| Compound | Space group | Theory | Result |
|---|---|---|---|
| Mn2O3Br | Pnma, #62 | r²SCAN+U | electron DOS effective mass 2.1 m_0; effective conduction band density of states (300 K) 7.8e+19 per cm³; CB1–CB2 separation within the CBM spin channel 0.13 eV; hole effective mass 2.6 m_0; m_dh* 6.3 m_0; 300 K effective density of valence-band states N_V 4e+20 per cm³ |
| K4NpPu3O8 | R-3m | r²SCAN+U | avg. Bader charge (K) 0.80 e; avg. Bader charge (Np) 2.06 e; avg. Bader charge (Pu) 1.99 e; avg. Bader charge (O) -1.40 e |
| MnFe2Ge3 | Cmmm, #65 | r2SCAN meta-GGA | volume scaling exponent of the magnetic moment 2.04; K 108 GPa |
| Ni14IrGa | Amm2, #38 | r2SCAN meta-GGA | first-neighbor distance r(Ni–Ni) 2.45 Å; nearest-neighbour bond length d(Ir–Ga) 2.49 Å |